DFT results

## Sr4MnPdO6 in C2/m
r2SCAN results
mean distance from Mn to its 4 nearest neighbours: 1.916 Å
mean distance from Pd to its 4 nearest neighbours: 2.078 Å

## Zr3Ti3Mn2CoPd3 in Cmm2
r2SCAN results
mean distance from Mn to its 4 nearest neighbours: 2.533 Å

## Ca3MnCuO5 in Imm2
r2SCAN results
mean distance from Mn to its 4 nearest neighbours: 1.894 Å